DFT results

We ran DFT (PBE) on Tm2Ni17B3 in No. 166 (remark: 4f levels left out) and found that its theoretical band gap on the k-point mesh, which may exceed the true gap (0 if below 0.1 eV) is 0.00 eV.

We ran DFT (PBE) on Y3Co6Ga2 in No. 229 and found that its theoretical band gap on the k-point mesh, which may exceed the true gap (0 if below 0.1 eV) is 0.00 eV.

We ran PBE+U on MgNiMn3O8 in No. 166 and found that its theoretical band gap on the k-point mesh, which may exceed the true gap (0 if below 0.1 eV) is 2.13 eV.

When FeCoTe3O8 in No. 5 is calculated with r2SCAN meta-GGA, the theoretical band gap on the k-point mesh, which may exceed the true gap (0 if below 0.1 eV) is 0.55 eV.

When Sr4Fe6SeO16 in No. 42 is calculated with r2SCAN meta-GGA, the theoretical band gap on the k-point mesh, which may exceed the true gap (0 if below 0.1 eV) is 2.14 eV.

When Mn3SnAs4O16 in No. 6 is calculated with PBE+U, the theoretical band gap on the k-point mesh, which may exceed the true gap (0 if below 0.1 eV) is 0.21 eV.

We ran PBE+U on Mg7FeGe4O16 in No. 2 and found that its theoretical band gap on the k-point mesh, which may exceed the true gap (0 if below 0.1 eV) is 2.37 eV.

When Mn2BO4 in No. 14 is calculated with PBE+U, the theoretical band gap on the k-point mesh, which may exceed the true gap (0 if below 0.1 eV) is 0.63 eV.